DFT results

* orthorhombic FeCoPdCu (space group Pmmm): revPBE DOS within ~0.2 eV of E_F 0.778 states/eV per atom, mean magnitude of the group velocity on the Fermi surface 3.116 10⁵ m/s, electron spin polarization in an energy window around E_F -63.92 %, largest single-site spin moment (m_max) 2.978 Bohr magnetons
* Y2C2IBr, sheet: DFT (PBE) DOS within ~0.2 eV of E_F 0.309 states/eV per atom
* monoclinic Pt3NiGeSi3 (space group Pm): SCAN DOS within ~0.2 eV of E_F 0.266 states/eV per atom
* trigonal HfSTe (space group P3m1), +2% uniaxial strain along [11-20], other dimensions held: DFT (LDA) DOS within ~0.2 eV of E_F 0.204 states/eV per atom, mean magnitude of the group velocity on the Fermi surface 3.704 10⁵ m/s
* rhombohedral Ti2VTa2C5 (space group R-3m), -1.5% biaxial strain in the (0001) plane: MS2 DOS within ~0.2 eV of E_F 0.309 states/eV per atom
* monoclinic MnRu3 (space group P2/m), on the lattice of MnFe3: DFT (PBEsol) DOS within ~0.2 eV of E_F 1.112 states/eV per atom, mean magnitude of the group velocity on the Fermi surface 3.241 10⁵ m/s, electron spin polarization in an energy window around E_F 22.45 %, largest single-site spin moment (m_max) 1.718 Bohr magnetons
* dyscrasite (Ag3Sb) (space group Pmm2): DFT (LDA) DOS within ~0.2 eV of E_F 0.274 states/eV per atom, mean magnitude of the group velocity on the Fermi surface 9.042 10⁵ m/s
* hexagonal TiReSe4 (space group P-6m2), at 0.5 GPa: DFT (LDA) DOS within ~0.2 eV of E_F 0.761 states/eV per atom, largest single-site spin moment (m_max) 0.000 Bohr magnetons
* tetragonal MoAs (space group I41md): DFT (PBE) DOS within ~0.2 eV of E_F 0.763 states/eV per atom, mean magnitude of the group velocity on the Fermi surface 3.194 10⁵ m/s
* rhombohedral Ge2C3 (space group R3m), -1% biaxial strain in the (0001) plane: DFT (r2SCAN) DOS within ~0.2 eV of E_F 0.147 states/eV per atom
* Al3N2As (space group Imm2): DFT (PBE) DOS within ~0.2 eV of E_F 0.143 states/eV per atom
* HfNi2Si2 (space group I4/mmm), -2% uniaxial strain along [001]: RPBE DOS within ~0.2 eV of E_F 0.506 states/eV per atom, E(ε) − E(0) 2.535 meV atom⁻¹, uniaxial stress (+ tensile, − compressive) -3.348 GPa